Simulation summary

orthorhombic Cu2GeSe3 in Imm2
functional: HSE12s+SOC
remark: doubtful
computed energy band gap: 0.29 eV
lab value: band gap = 0.8 eV (thermal gap)

ScCoIr$_{2}$B$_{2}$ in Cccm, no. 66, -1% biaxial strain in the (010) plane
functional: DFT (LDA)
near-Fermi-level density of states (DOS, window half-width ≈ 0.4 eV): 0.481 states/eV per atom

Zr$_{2}$WN$_{3}$ in P$\bar{3}$m1, no. 164
functional: mTASK
near-Fermi-level density of states (DOS, window half-width ≈ 0.2 eV): 0.416 states/eV per atom

RbLi2BiCl6 in R-3
functional: DFT (r2SCAN)
computed energy band gap: 4.25 eV